First-principles data

When Pt₃Se₄Te₂ (P3m1) (ε_[11-20] = -0.8%, uniaxial) is calculated with rVV10, the density of states N(E) averaged over approximately EF ± 0.2 eV is 0.346 states/eV per atom, the E(ε) − E(0) is 0.464 meV/atom and the uniaxial stress σ (positive in tension) is -0.823 GPa.
When KNaCdTe₂ (I-4m2) is calculated with r2SCAN, the mean clamped-ion dielectric constant is 5.461 and the directionally averaged long-wavelength refractive index is 2.337.
We ran PET-OMat-S (machine-learned potential) on ScIn2Te2S2 (Cm) and found that its B0 is 23 GPa.
When Li₂NbSbO₆ (R-3) is calculated with PBEsol (remark: without LO-TO splitting), the maximum zone-center phonon frequency (no LO-TO splitting) is 823 cm⁻¹.